Calculations on the C-O pair (C off-centre on a vacant Ni site and O off-centre on a vacant Ni site) in NiSi (Pnma) (MnP type structure, 96-site supercell) with r2SCAN (remark: not checked against measurements; may include binding to the vacancies beside the guests; the two sharing one site, which wasn't tried, may be lower; the interaction reaches far, so further shells and periodic images may matter) yield a binding energy (most stable structure identified, positive for attraction and negative for repulsion) of 1.510 eV.
With r2SCAN, we obtain for an extra Co atom in amorphous SnO2 (mean over cells' lowest sites) (remark: not checked against measurements; a learned potential made the glass) a (+2/+3) charge transition level above the VBM of 0.51 eV.
With r2SCAN ΔSCF on r2SCAN+rVV10 geometries, we obtain for a C atom (in a molecule with no bond to the surface; bonded to 2 H, O and C; one of 3 alike) of intact adsorbed (3-aminopropyl)triethoxysilane on (0001) face of beta-Si3N4 bearing 6.0 NH2 and 6.0 NH species per square nanometre (adsorption density 0.67 nm⁻²) (remark: not checked against measurements) a core-level C 1s binding-energy shift (relative to C bonded to 2 H, O and C in gaseous APTES) of -0.80 eV, an initial-state part of the C 1s shift (relative to C bonded to 2 H, O and C in gaseous APTES) of 0.08 eV and a final-state (screening) part of the C 1s shift (relative to C bonded to 2 H, O and C in gaseous APTES) of -0.88 eV.
With a mean-field microkinetic model on optB88-vdW//rev-vdW-DF2 (worse than guessing on published processes), we obtain for thermal ALD of TaN on N-terminated ε-TaN(10-11) from Ta(CH3)3Cl2, then H2, then NH3 (doses: 10 Pa for 2 s then 100 Pa for 10 s then 100 Pa for 10 s, with 5 s purges) (remark: this model missed its lab check; the model lacks some of a nitride's states, so a lack of growth may be false; growth from the precursor alone may be false; the model has no sink for the precursor's carbon, so any that stays limits growth; self-limited growth, off the film's composition) a net per-cycle N growth at 300 °C of 1.3 atoms/nm² and a net per-cycle Ta growth at 300 °C of 0.81 atoms/nm².
With PBEsol ΔSCF on r2SCAN+rVV10 geometries, we obtain for a surface Cu atom (bonded to 9 Cu, and to O of the adsorbate; 0.1 Å above the adsorbate-free surface's top heavy atom) beside intact adsorbed SiMe3(OH) on clean Cu(111) (adsorption density 1.14 nm⁻²) (remark: its lab check passed, but had no case like this) an E_B(Cu 2p3/2) (E_F = 0, calibrated to one experimental line) of 932.42 eV and a Cu 2p3/2 BE shift from the substrate signal of -0.39 eV.
Calculations on a Ru atom (in CHO2Ru; bonded to 2 O, and to 2 O of the surface) of the adsorbed product of the step O-Ru(C5H5)* + HCOOH → O-Ru(O2CH)* + CpH (earlier: RuCp2 binds at O-H and loses Cp as CpH) on α-cristobalite SiO2(101) with 4.9 single silanols per nm² (coverage 0.61 per nm²) with r2SCAN ΔSCF on r2SCAN+rVV10 geometries (remark: its lab check passed, but had no case like this; its calibration, in a metal, may not carry over; the product may have lower forms; about the mean of a spin-split line; less sure for a transition metal in a compound) yield an E_B(Ru 3d5/2) (adsorbate-free surface E_vac = 0, calibrated to one experimental line) of 287.73 eV.
Calculations on Co on the Nb site in trigonal NbLiO3 with r2SCAN (remark: this charge state isn't settled) yield a QTAIM charge of the Co atom with the defect in the -3 charge state of 1.45 e.
Calculations on an O vacancy with 2 H atoms added near the interface between amorphous SiO2 and β-Ga2O3(-201) (1.0 Å inside β-phase Ga2O3 from interface #1) with HSE06 (remark: one site in one model; not checked against measurements) yield a binding energy (positive if bound) relative to 2 separate atoms of interstitial H 5.9 Å into the amorphous SiO2 (Fermi level at the CBM of β-Ga2O3) of 0.85 eV.
With r2SCAN+rVV10 on rev-vdW-DF2 geometries, we obtain for an ordered monolayer of the phosphonic acid C12H11O3P (R-PO(OH)2 → RPO3H* + ½ H2, R = biphenyl-4-yl) on bare Ag(111) (3.97 molecules per nm², 2 per cell) (remark: this kind of calculation missed its lab check; such changes were mostly too negative) a ΔΦ of -0.62 eV.
With RPBE, we obtain for a Si dangling bond backed by three C near the nitrided SiO2/4H-SiC interface on the polar faces (0.7 Å into the 4H-SiC from interface 1, the Si face, (0001), of 4H-SiC against nitrided SiO2, total charge 0, reaction: Si-H + NH3 → Si-NH2 + H2) (remark: one path at one site in one model; an end point may not be fully relaxed; not checked against measurements) a ΔE_IS relative to a lone neutral passivated DB and NH3 gas of 1.76 eV, an E(TS) w.r.t. isolated passivated site (q = 0) + gas-phase NH3 of 2.27 eV and an energy of the final configuration relative to an isolated uncharged passivated centre and one NH3 molecule in vacuum of 2.10 eV.
With PBEsol ΔSCF on HSE06 geometries, we obtain for a Si atom (bonded to 3 O at 1.60 to 1.63 Å and 1 Si at 2.38 Å; 1.4 Å from the defect's centre; 4.9 Å into the amorphous SiO2 from the interface) at an O vacancy (charge 0; 5.7 Å into the amorphous SiO2 from the interface) in a stack of amorphous SiO2 with an orthorhombic Hf0.5Zr0.5O2(100) overlayer (remark: atoms' shifts narrowly missed their lab check; one small model of the interface; the alloy is an ordered stand-in; the frozen core made Si's shifts 12% too large in test molecules) a Si 2p core-electron binding energy shift (ΔCEBE), zeroed at the interior average of the amorphous SiO2 film without the defect of -0.94 eV, an initial-state contribution to the Si 2p core-level shift relative to the mean line position inside defect-free amorphous SiO2 of -0.50 eV and a final-state shift ΔE_FS(Si 2p) vs. the mean line inside a-SiO2 without the defect of -0.44 eV.
Calculations on the gas-phase addition W((CH3)3CN)2(N(CH3)2)2 + NH3 → W((CH3)3CNH)((CH3)3CN)(N(CH3)2)2(NH2) with ωB97X-D3(BJ) yield a Hirshfeld charge of W in the first reactant of 0.65 e, a length of the hydrogen–nitrogen bond that reacts in the second reactant of 1.01 angstrom and a Mayer bond index for the H-N bond that reacts in the second reactant of 1.00.